First-principles data

HSE06+D3(BJ) run on W2S3Te (space group #10), neutral missing sulfur atom (v_S) (site 2 of 3), 24-atom cell finished: calculated width of the largest electronic gap close to E_F = 0.735 eV, calculated gap between the highest occupied and lowest unoccupied levels = 0.735 eV
HSE run on CsNa2F3 (space group #71), substitutional oxygen on the fluorine site (O_F) (6-fold site), 1 in 15 (remark: doubtful) finished: calculated width of the largest electronic gap close to E_F = 3.529 eV